SOGGA run on Ti3ZrC3 (titanium zirconium carbide) (space group Cmcm, No. 63) finished: density of states within about 0.4 eV of the Fermi level = 0.430 states/eV per atom
GGA-PBEsol run on ordered Mo0.5W0.5Pt2 (space group C2/m, No. 12), -0.8% (100) biaxial strain finished: volume = 14.8 Å³ per atom
SevenNet-0 (machine-learned potential) run on SrCdCu4O6 (space group Pmm2) finished: bulk modulus = 75 GPa
r²SCAN run on Cs2RbIrO6 (cesium rubidium iridium oxide) (space group Fm-3m, No. 225) (remark: without LO-TO splitting) finished: top optical phonon = 781 cm⁻¹